First-principles data

RbSe (P31m), Cs substituting for Rb (site 1 of 2), 1 in 18 by SCAN (remark: doubtful: it includes the strain energy of another functional's geometry) → substitution energy 0.0 eV
Ca₄LuB₃O₁₀ (Cm), Ge_B (site 2 of 2), 1 in 6 by PET-OMat-S (machine-learned potential) → substitution energy 4.8 eV
LaPdCuSn₂ (Cmme), Co_Pd, 1 in 6 by PET-OMat-S (machine-learned potential) → substitution energy 1.0 eV
Si (P21/m), Ga substituting for Si (site 6 of 9), 1 in 36 by r²SCAN+SOC (remark: doubtful: it includes the strain energy of another functional's geometry) → substitution energy 0.8 eV
Mn₃Pd₄Zn (I4/mmm), In_Zn, 1 in 4 by r²SCAN+rVV10 (remark: doubtful: it includes the strain energy of another functional's geometry) → substitution energy 0.0 eV
Ba₅La₃S₈ (R3̄m), Sr_Ba (site 2 of 3), 1 in 10 by HSE06 (remark: doubtful: it includes the strain energy of another functional's geometry) → substitution energy -0.2 eV
CaRh₃O₄ (Pm3̄n), F_O, 1 in 16 by SevenNet-0 (machine-learned potential) → substitution energy -0.3 eV
CaPtGeSi₂ (I4mm), Pb_Ge, 1 in 9 by PBEsol → substitution energy 1.3 eV